compound; system; functional; remark; result
2H-WS2 (P63/mmc) with a substitutional Nb_W density of 5.7×10²⁰ cm⁻³ (3.12% of the W sublattice); ordered uncharged dopants in a bulk layered crystal, r2SCAN+rVV10-optimized lattice of the undoped material, spin-orbit effects ignored; r2SCAN on r2SCAN+rVV10 geometries; the same calculation in HSE06 missed its lab check; "calculated change in the band gap (undoped host with as many holes in jellium) 0.007 eV; optical effective mass (undoped host with as many holes in jellium) 0.767 m_e; unscreened plasma energy (undoped host with as many holes in jellium) 1.02 eV"
Si (Fd-3m) doped with 1.56 at.% substitutional Bi (7.7×10²⁰ cm⁻³); without spin-orbit coupling, periodic arrangement of neutral dopant atoms, undoped bulk r2SCAN cell dimensions; HSE06 on r2SCAN geometries; this method missed its lab check; "calculated change in the band gap (undoped host with as many electrons in jellium) -0.024 eV; optical effective mass (undoped host with as many electrons in jellium) 0.351 m_e; unscreened plasma energy (undoped host with as many electrons in jellium) 1.75 eV"
2H-WSe2 (P63/mmc) with a substitutional P_Se density of 5.0×10²⁰ cm⁻³ (1.56% of the Se sublattice); ordered uncharged dopants in a bulk layered crystal, r2SCAN+rVV10-optimized lattice of the undoped material, spin-orbit effects ignored; r2SCAN on r2SCAN+rVV10 geometries; the same calculation in HSE06 missed its lab check; calculated change in the band gap (undoped host with as many holes in jellium) 0.007 eV
GaAs (F-43m) with a substitutional magnesium concentration of 1.4×10²¹ cm⁻³ (6.25% of the gallium sublattice); without spin-orbit coupling, periodic arrangement of neutral dopant atoms, undoped bulk r2SCAN cell dimensions; HSE06 on r2SCAN geometries; this method missed its lab check; "calculated change in the band gap (undoped host with as many holes in jellium) -0.024 eV; rise of the absorption edge (undoped host with as many holes in jellium) 0.633 eV; optical effective mass (undoped host with as many holes in jellium) 0.429 m_e; unscreened plasma energy (undoped host with as many holes in jellium) 2.10 eV"
Hf-doped ZnO (P63mc, 1.39% of Zn sites substituted, 5.9×10²⁰ cm⁻³); without spin-orbit coupling, periodic arrangement of neutral dopant atoms, undoped bulk r2SCAN cell dimensions; DFT-r2SCAN; the same calculation in HSE06 missed its lab check; "calculated change in the band gap (undoped host with as many electrons in jellium) -0.025 eV; rise of the absorption edge (undoped host with as many electrons in jellium) 1.335 eV; optical effective mass (undoped host with as many electrons in jellium) 0.469 m_e; unscreened plasma energy (undoped host with as many electrons in jellium) 1.86 eV"
3C-SiC:As (F-43m, 1.56% of C sites, [As] = 7.6×10²⁰ cm⁻³); without spin-orbit coupling, periodic arrangement of neutral dopant atoms, undoped bulk r2SCAN cell dimensions; TASK on r2SCAN geometries; the same calculation in HSE06 missed its lab check; "calculated change in the band gap (undoped host with as many electrons in jellium) -0.023 eV; optical effective mass (undoped host with as many electrons in jellium) 0.321 m_e; unscreened plasma energy (undoped host with as many electrons in jellium) 1.80 eV"
hexagonal SiC (4H, P6₃mc) with 3.0×10²¹ B atoms/cm³ occupying 6.25% of the Si positions; periodically repeated neutral dopants, h site coordinated by 4 C, r2SCAN lattice constants of the pristine host, site symmetry 3m, no SOC; LAK on r2SCAN geometries; "the same calculation in HSE06 missed its lab check; another form is close in energy, and other methods may prefer it"; "calculated change in the band gap (undoped host with as many holes in jellium) 0.077 eV; optical effective mass (undoped host with as many holes in jellium) 1.13 m_e; unscreened plasma energy (undoped host with as many holes in jellium) 1.92 eV"
Cd-doped GaAs (F-43m, 6.9×10²⁰ cm⁻³, 3.12% of Ga sites substituted); without spin-orbit coupling, periodic arrangement of neutral dopant atoms, undoped bulk r2SCAN cell dimensions; LAK on r2SCAN geometries; the same calculation in HSE06 missed its lab check; "calculated change in the band gap (undoped host with as many holes in jellium) 0.000 eV; rise of the absorption edge (undoped host with as many holes in jellium) 0.414 eV; optical effective mass (undoped host with as many holes in jellium) 0.427 m_e; unscreened plasma energy (undoped host with as many holes in jellium) 1.49 eV"
c-Ge (Fd-3m) containing 1.4×10²¹ As atoms per cm³ on lattice sites (3.12 at.%); periodically doped with neutral impurities, r2SCAN cell parameters from before doping, excluding SOC, CB edge read at the L point; HSE06 on r2SCAN geometries; "this method missed its lab check; the band edge that is followed isn't the host's outermost in this method"; calculated change in the band gap (undoped host with as many electrons in jellium) -0.025 eV
Si-doped GaAs (F-43m, 3.4×10²⁰ cm⁻³, 1.56% of As sites substituted); without spin-orbit coupling, periodic arrangement of neutral dopant atoms, undoped bulk r2SCAN cell dimensions; TASK on r2SCAN geometries; the same calculation in HSE06 missed its lab check; "calculated change in the band gap (undoped host with as many holes in jellium) 0.004 eV; rise of the absorption edge (undoped host with as many holes in jellium) 0.288 eV; optical effective mass (undoped host with as many holes in jellium) 0.385 m_e; unscreened plasma energy (undoped host with as many holes in jellium) 1.11 eV"
3C polytype of SiC (F-43m) with tellurium substituting for 3.12% of the silicon at a dopant density of 1.5×10²¹ cm⁻³; non-SOC calculation, ordered array of charge-neutral dopants, undoped r2SCAN cell parameters, dopant point group -43m; DFT-r2SCAN; "the same calculation in HSE06 missed its lab check; another form is close in energy, and other methods may prefer it"; "calculated change in the band gap (undoped host with as many electrons in jellium) -0.027 eV; optical effective mass (undoped host with as many electrons in jellium) 0.411 m_e; unscreened plasma energy (undoped host with as many electrons in jellium) 3.18 eV"
In2O3:Ge (Ia-3, 6.25% of In sites, [Ge] = 1.9×10²¹ cm⁻³); neutral dopant in a periodic supercell, site coordinated by 6 O, undoped r2SCAN lattice parameters, site symmetry -3, without SOC; LAK on r2SCAN geometries; "the same calculation in HSE06 missed its lab check; another form is close in energy, and other methods may prefer it"; "calculated change in the band gap (undoped host with as many electrons in jellium) -0.014 eV; rise of the absorption edge (undoped host with as many electrons in jellium) 1.671 eV; optical effective mass (undoped host with as many electrons in jellium) 0.462 m_e; unscreened plasma energy (undoped host with as many electrons in jellium) 2.39 eV"
Nb-doped 2H-MoSe2 (P63/mmc, 12.5% of Mo sites substituted, 2.0×10²¹ cm⁻³); ordered uncharged dopants in a bulk layered crystal, r2SCAN+rVV10-optimized lattice of the undoped material, spin-orbit effects ignored; TASK on r2SCAN+rVV10 geometries; the same calculation in HSE06 missed its lab check; calculated change in the band gap (undoped host with as many holes in jellium) 0.012 eV
Cd-doped InAs (F-43m, 5.6×10²⁰ cm⁻³, 3.12% of In sites substituted); neutral dopants in a periodic supercell, lattice constants fixed at the undoped r2SCAN+rVV10 values, without SOC; DFT-r2SCAN; the same calculation in HSE06 missed its lab check; "calculated change in the band gap (undoped host with as many holes in jellium) 0.010 eV; rise of the absorption edge (undoped host with as many holes in jellium) 0.405 eV; optical effective mass (undoped host with as many holes in jellium) 0.476 m_e; unscreened plasma energy (undoped host with as many holes in jellium) 1.27 eV"
ZnO (P63mc) with Mo on 2.08% of the Zn sites (8.8×10²⁰ cm⁻³); periodic array of neutral dopants, at the undoped r2SCAN lattice, no spin-orbit coupling; TASK on r2SCAN geometries; the same calculation in HSE06 missed its lab check; "calculated change in the band gap (undoped host with as many electrons in jellium) -0.093 eV; rise of the absorption edge (undoped host with as many electrons in jellium) 1.509 eV; optical effective mass (undoped host with as many electrons in jellium) 0.503 m_e; unscreened plasma energy (undoped host with as many electrons in jellium) 2.20 eV"
F-doped β-Ga2O3 (C2/m, 1.67% of O sites substituted, 9.5×10²⁰ cm⁻³); neutral impurity under periodic boundary conditions, site surrounded by 3 Ga (1 being tetrahedral), site-symmetry group m (C_s), cell held at the undoped r2SCAN lattice, without spin-orbit coupling; LAK on r2SCAN geometries; "the same calculation in HSE06 missed its lab check; another form is close in energy, and other methods may prefer it"; "calculated change in the band gap (undoped host with as many electrons in jellium) -0.005 eV; rise of the absorption edge (undoped host with as many electrons in jellium) 1.024 eV; optical effective mass (undoped host with as many electrons in jellium) 0.427 m_e; unscreened plasma energy (undoped host with as many electrons in jellium) 1.75 eV"
Si (Fd-3m) doped with 1.56 at.% substitutional Tl (7.7×10²⁰ cm⁻³); without spin-orbit coupling, periodic arrangement of neutral dopant atoms, undoped bulk r2SCAN cell dimensions; TASK on r2SCAN geometries; the same calculation in HSE06 missed its lab check; "calculated change in the band gap (undoped host with as many holes in jellium) 0.017 eV; optical effective mass (undoped host with as many holes in jellium) 0.333 m_e; unscreened plasma energy (undoped host with as many holes in jellium) 1.79 eV"
Si-doped GaAs (F-43m, 6.9×10²⁰ cm⁻³, 3.12% of As sites substituted); without spin-orbit coupling, periodic arrangement of neutral dopant atoms, undoped bulk r2SCAN cell dimensions; DFT-r2SCAN; the same calculation in HSE06 missed its lab check; "calculated change in the band gap (undoped host with as many holes in jellium) 0.006 eV; rise of the absorption edge (undoped host with as many holes in jellium) 0.422 eV; optical effective mass (undoped host with as many holes in jellium) 0.411 m_e; unscreened plasma energy (undoped host with as many holes in jellium) 1.52 eV"
Si3Ge (P-4m2) with Ga on 12.5% of the Ge sites (1.5×10²¹ cm⁻³); ordered alloy, periodic array of neutral dopants, at the undoped r2SCAN lattice, no spin-orbit coupling; HSE06 on r2SCAN geometries; this method missed its lab check; "calculated change in the band gap (undoped host with as many holes in jellium) -0.002 eV; optical effective mass (undoped host with as many holes in jellium) 0.374 m_e; unscreened plasma energy (undoped host with as many holes in jellium) 2.36 eV"
B-doped SiGe (F-43m, 3.7×10²⁰ cm⁻³, 1.56% of Si sites substituted); ordered alloy supercell, periodic charge-neutral doping, pristine r2SCAN lattice constants, SOC not included; TASK on r2SCAN geometries; the same calculation in HSE06 missed its lab check; "calculated change in the band gap (undoped host with as many holes in jellium) 0.009 eV; optical effective mass (undoped host with as many holes in jellium) 0.273 m_e; unscreened plasma energy (undoped host with as many holes in jellium) 1.36 eV"
SiGe (F-43m) with a substitutional aluminum concentration of 1.5×10²¹ cm⁻³ (6.25% of the germanium sublattice); ordered alloy supercell, periodic charge-neutral doping, pristine r2SCAN lattice constants, SOC not included; DFT-r2SCAN; the same calculation in HSE06 missed its lab check; "calculated change in the band gap (undoped host with as many holes in jellium) 0.032 eV; optical effective mass (undoped host with as many holes in jellium) 0.349 m_e; unscreened plasma energy (undoped host with as many holes in jellium) 2.41 eV"
La-doped ZnO (P63mc, 2.78% of Zn sites substituted, 1.2×10²¹ cm⁻³); without spin-orbit coupling, periodic arrangement of neutral dopant atoms, undoped bulk r2SCAN cell dimensions; DFT-r2SCAN; the same calculation in HSE06 missed its lab check; "calculated change in the band gap (undoped host with as many electrons in jellium) -0.025 eV; rise of the absorption edge (undoped host with as many electrons in jellium) 1.335 eV; optical effective mass (undoped host with as many electrons in jellium) 0.469 m_e; unscreened plasma energy (undoped host with as many electrons in jellium) 1.86 eV"
3C polytype of SiC (F-43m) with arsenic substituting for 3.7% of the silicon at a dopant density of 1.8×10²¹ cm⁻³; without spin-orbit coupling, periodic arrangement of neutral dopant atoms, undoped bulk r2SCAN cell dimensions; HSE06 on r2SCAN geometries; this method missed its lab check; "calculated change in the band gap (undoped host with as many electrons in jellium) -0.076 eV; optical effective mass (undoped host with as many electrons in jellium) 0.363 m_e; unscreened plasma energy (undoped host with as many electrons in jellium) 2.61 eV"